DFT results

With ωB97X-D3(BJ), we obtain for the reactant complex of the gas-phase ligand exchange Cu(hfac)(vtms) + AlH3 → CuH(vtms) + AlH2(hfac) (singlet; hfac: hexafluoroacetylacetonate, vtms: vinyltrimethylsilane, SiC5H12) a Al-O distance (bond that the reaction forms) of 3.27 Å and a Al-O Mayer bond order (bond that the reaction forms) of 0.00.
Calculations on the gas-phase reaction Al(CH3CH(CH3)O)(CH3)2 + cyclo[OSiH2OSiH2OSiH2] → Al(OSiH2OSiH2OSiH2OCH(CH3)2)(CH3)2 (second reactant: a molecular model of a siloxane ring of three Si; surface modeled: silica) with ωB97X-D3(BJ) yield a Al-O distance (reacting bond in the first reactant) of 1.70 Å, a Al-O Mayer bond order (reacting bond in the first reactant) of 1.14, a Hirshfeld charge on the Al in the first reactant of 0.61 e, a Si-O distance (reacting bond in the second reactant) of 1.64 Å, a Si-O Mayer bond order (reacting bond in the second reactant) of 1.11 and a Hirshfeld charge on the Si at the reaction site in the second reactant of 0.51 e.
Calculations on the second intermediate in the aqueous cleavage of the Al-O bond of Al(OH)2(H2O)-OSi(OH)3 (a cluster model of a silicate of Al) by H3PO4 (3 further explicit waters, etchant at 1 mol/L, a path on which the metal first binds the new group; at this point: with the bond whole and a new group other than water on the metal) with B3LYP-D4/C-PCM yield a Al-O distance (bond to the leaving group) of 1.747 Å.
With ωB97X-D3(BJ), we obtain for the gas-phase reaction Al(CH3CH(CH3)O)(CH3)2 + SiF(OH)(OSiH3)2 → Al(OSiF(OSiH3)2)(CH3)2 + CH3CH(CH3)OH (second reactant: a molecular model of a silanol beside a fluoride; surface modeled: silica) (remark: the new group bends back onto the metal, which a surface may not allow) a Al-O distance (new bond in the first product) of 1.73 Å, a Al-O Mayer bond order (new bond in the first product) of 0.98 and a Hirshfeld charge on the Al in the first product of 0.57 e.